Simulation summary

With r2SCAN + spin-orbit coupling, we obtain for ZrPtGa (P-62m) (remark: not checked against measurements; the lattice has imaginary phonons at 295 K in one or more functionals) a Fermi surface area (both spin channels included) of 11.0 Å⁻², a vF (Fermi-surface average) of 5.70 ×10⁵ m/s and a g(EF), electronic density of states per atom at the Fermi level of 0.213 states/(eV atom).